{"formula": "Li2AgCl3", "sg": "No. 71", "xc": "r²SCAN", "formation energy from the elements [eV atom⁻¹]": -1.5}
{"formula": "SrPdO3", "sg": "No. 182", "xc": "SevenNet-0 (machine-learned potential)", "volume per atom [Å3/atom]": 16}
{"formula": "CaAg3Ga2", "sg": "No. 65", "xc": "optB88-vdW", "DOS within ~0.2 eV of EF [states/eV per atom]": 0.354}
{"formula": "Ba2NiZn", "sg": "No. 160", "xc": "PBEsol", "remark": "without LO-TO splitting", "maximum zone-center phonon frequency (no LO-TO splitting) [1/cm]": 171}